At the r2SCAN-D4/SMD//B3LYP-D4 level, the aqueous cleavage of the Si-O bond of Si(OH)-O at a corner of the cage Si4O6, whose other corners bear H (a cluster model of SiO2) by water (3 further explicit waters, in pure water, associative path) (remark: this method missed its lab check; the change with temperature is unreliable) shows a log10 of the Eyring rate constant per bond (s⁻¹) in pure water at 80 °C of 4.0 and a log10 of the Eyring rate constant per bond (s⁻¹) in pure water at 160 °C of 3.9.